{"compound": "bare GaN(10-10)", "system": "surface Ga atom (bonded to 3 N, and to Cl of the adsorbate; level with the adsorbate-free surface's top heavy atom) beside reacted HCl (split into Cl (on Ga) and H (on N)), coverage 1.01 per nm²", "method": "r2SCAN ΔSCF on r2SCAN+rVV10 geometries", "remark": "its lab check passed, but had no case like this; its calibration, in a metal, may not carry over; other products may be lower", "core-level Ga 2p3/2 binding energy (from the vacuum level of the adsorbate-free surface, calibrated to one measured line) [eV]": 1122.14}